With r²SCAN-L, we obtain for a (001) slab of Y$_3$Sc$_2$ (~8 Å thick ({11-21} of the parent hexagonal lattice)) a work function of 3.14 eV.
With GGA-PBEsol, we obtain for the point defect P$_{\mathrm{Se}}$ (site 1 of 3) in a sheet of Hf$_2$PtS$_3$Se$_3$ (1 out of 9) (remark: doubtful) a work function of 5.57 eV.
With GGA-PBEsol, we obtain for the (100) surface plane of Pt$_4$Sn (space group I4/m, no. 87) (9.4-Å-thick slab) a surface energy of 1.62 J/m².
Calculations on the (11-20) surface of KLi2As (space group R-3m) (11.0 Å film) with TASK yield an ionization potential of 3.45 eV.